Simulation summary

Si(110) covered with hydrogen except at the reacting site, band of the Si-Cl stretch of Cl bonded to Si (mixed with the motion of the slab's own bonds; one mode per cell) at the reacting site before the step Cl* + H* → HCl(g) (at two bonded surface atoms (Si-Cl and Si-H)), A_cell = 1.3 nm²
functional: r²SCAN+rVV10
remark: not checked against measurements; this method's intensities are noisy on Si and Ge, and weak ones by twofold or more
IR intensity per cell from the dynamic dipole normal to the surface: 14 km/mol

α-cristobalite SiO2(101) with 4.9 single silanols per nm², band of the Si-O stretch of O bonded to Hf and Si (mixed with the Hf-O stretch of O bonded to Hf and Si; one mode per cell) at the reacting site before the step Hf-O-H* + ZrCl4 → Hf-O-ZrCl3* + HCl (earlier: HfCl4 binds at O-H and loses Cl as HCl, then H2O replaces the grafted group's Cl with OH, releasing HCl (three times)), 1.6 nm² cell
functional: DFT (PBEsol)
remark: not checked against measurements
IR intensity per cell from the dynamic dipole normal to the surface: 220 km/mol